Simulation summary

Calculations on a neutral arsenic vacancy (V_As) (next to 1 Al and 3 Ga) in Ga2AlAs3 (space group Cm, No. 8) (30-atom cell, μi = μi(pure element)) with rSCAN (remark: doubtful: it includes the strain energy of another functional's geometry) yield an E_form of 4.0 eV.

With GGA-PBEsol, we obtain for a neutral nitrogen vacancy (V_N) (site 2 of 2) in β-Si3N4 (space group P6_3/m, No. 176) (nitrogen-rich, 28 atoms/cell) (remark: doubtful: it includes the strain energy of another functional's geometry) an E_form of 5.7 eV.